Zn3MoN4 (space group Pmn21) (-3% biaxial strain in the (001) plane) was studied in PET-OMat-S (machine-learned potential), where its energy relative to the unstrained structure equals 18.70 meV atom⁻¹ and its average in-plane stress (σxx + σyy)/2 (tensile > 0) equals -8.172 GPa.
When unstrained Ag (Fm-3m) is measured, the resistivity is 1.63 μΩ cm (bulk). fcc silver (+1% [110] uniaxial strain) was studied in PBEsol, where its electron-phonon resistivity at 300 K equals 1.6 uOhm cm.
Within PET-MAD-S 1.6 (machine-learned potential), Ti₆Cd₂Cu (space group Fmmm) (+2.25% [010] uniaxial strain) (remark: without LO-TO splitting) is found to have a maximum zone-center phonon frequency (no LO-TO splitting) of 269 cm-1.
NbPtZn (space group P-6m2) was studied in HSE06, where its density of states N(E) averaged over approximately EF ± 0.2 eV equals 0.329 states/eV per atom and its mean magnitude of the group velocity on the Fermi surface equals 6.747 10⁵ m/s.